Computed values

cubic Mg<sub>2</sub>CuAu in No. 225 by r2SCAN -> average Mg Bader charge 1.59 e, average Cu Bader charge -0.92 e, average Au Bader charge -2.26 e